Calculations on the (3 1 2) tetragonal GaHf2 surface (I4/mcm) with DFT-r2SCAN yield a vacuum work function of 4.00 eV.

With DFT-r2SCAN, we obtain for the (1 0 0) orthorhombic Co5CrTi6 surface (Cmmm) a surface formation energy of 2.27 J/m^2.